Calculated properties

CoCu (I41/amd); EAM (force field); single-crystal elastic constant C44: 97.42 GPa; Voigt-Reuss-Hill Poisson ratio ν_VRH: 0.313; isotropic aggregate VP: 5.047 km/s; polycrystalline transverse sound velocity: 2.632 km/s; Debye temperature from elastic constants: 389.2 K
Al2RhTi (I4/mmm); SevenNet-0 (machine-learned potential) (remark: doubtful); single-crystal elastic constant C44: 46.25 GPa; Voigt-Reuss-Hill Poisson ratio ν_VRH: 0.447; isotropic aggregate VP: 5.566 km/s; polycrystalline transverse sound velocity: 1.729 km/s; Debye temperature from elastic constants: 238.4 K